loss of one H atom from adsorbed SiH3 to the Ru(10-11) surface, leaving SiH2* and H* by r2SCAN+rVV10//rev-vdW-DF2 (remark: the same calculation in rev-vdW-DF2 missed its lab check) → reaction barrier measured from the adsorbed reactant 0.06 eV
elementary step BH* → B* + H* on Cl/Mo(110) (Cl precoverage 8.9 nm⁻²), 1.12 nm² surface supercell by r2SCAN+rVV10//rev-vdW-DF2 (remark: the same calculation in rev-vdW-DF2 missed its lab check on clean surfaces' barriers; the barrier may be too high, as the path starts above the reactants' lowest state; the layer rearranges into a higher form than its reference, and a lower one may exist) → reaction barrier measured from the adsorbed reactant 1.02 eV, transition-state destabilization relative to the clean surface, both energies referenced to the gas (positive = less stable) 1.31 eV